{"formula": "wurtzite zinc oxide", "sg": "No. 186", "case": "complex of an In atom occupying a Zn lattice site and a vacancy on the Zn sublattice (In_Zn–V_Zn), charge +1, spin 1, about Cs symmetry, nucleus: Zn with 4 O at 1.94 to 2.00 Å, 2.0 Å from the atom with the most spin, mean of 2 alike, the lower in isotropic coupling's size of 2 such", "xc": "hybrid DFT (HSE06)", "remark": "the isotropic part lacks core polarization", "principal ⁶⁷Zn hyperfine value (smallest in size) [MHz]": -8.11, "principal ⁶⁷Zn hyperfine value (middle in size) [MHz]": -8.83, "principal ⁶⁷Zn hyperfine value (largest in size) [MHz]": -11.1}